Calculations on alpha-Ta2C (space group #164) with optB86b-vdW+U yield a density of states within about 0.4 eV of the Fermi level of 0.293 states/eV per atom.

With r2SCAN+D3(BJ), we obtain for the (010) face of CaMg2Cu2 intermetallic (space group #12) (8.1 Å film) a surface energy of 1.12 J/m2.

Calculations on the (110) face of MgIrCoAl intermetallic (space group #216) (8.4 Å film) with HSE yield a calculated band gap of 0.00 eV.

With r2SCAN+rVV10, we obtain for the (110) face of V3W6Cr2 intermetallic (space group #12) (12.7 Å film) a density of states within about 0.2 eV of the Fermi level of 0.630 states/eV per atom.

Calculations on the (001) face of Ba2Se3 (barium selenide) (space group #2) (6.5 Å film) with HSE yield a calculated smallest direct gap of 2.813 eV.

With GGA-PBEsol, we obtain for the (100) face of Cs2PbBr4 (cesium lead bromide) (space group #12) (6.2 Å film) an electron affinity of 1.99 eV.

Calculations on Ti2MoN3 (titanium molybdenum nitride) (space group #123) with MACE-MPA-0 (machine-learned potential) yield a volume of 11.8 Å³/atom.

Calculations on the (100) face of Ir4CuGa3 intermetallic (space group #139) (10.6 Å film) with GGA-PBEsol yield a surface energy of 1.93 J/m2.

Calculations on a freestanding sheet of InSbGeTe4 (space group #160) (1 layer) with LDA (remark: doubtful) yield an ionization potential of 4.92 eV.

Calculations on 1T-Li2NiO2 with LDA+U+SOC yield a largest spin moment on one atom of 1.677 μB and a largest orbital moment on one atom, in size of 0.222 μB.

Calculations on the (110) face of AuAg4 intermetallic (space group #139) (8.1 Å film) with r²SCAN yield a work function of 4.24 eV.

With G0W0+BSE, we obtain for a freestanding sheet of TeSe2 (space group #12) (1 layer) a binding energy of the lowest direct exciton of 0.617 eV and an energy of the lowest bright exciton of 2.383 eV.

Calculations on ZnCdV2O7 (space group C2) with GGA-PBEsol yield a bulk modulus of 102 GPa.

With GGA-PBEsol, we obtain for Re6Fe6AlGa3 (space group Fmm2) a formation energy of 0.11 eV/atom.

Calculations on MgCd2ZnS4 (space group P-42m) with HSE yield a calculated band gap of 2.85 eV.

Calculations on ordered In0.4Ga0.2Al0.4As(100) (space group #5) (4.6 Å film) with r²SCAN yield a mean distance to the nearest neighbour of 2.569 Å, a distance between the film's outermost nuclei of 3.470 Å and a shortest distance between two atoms of 2.481 Å.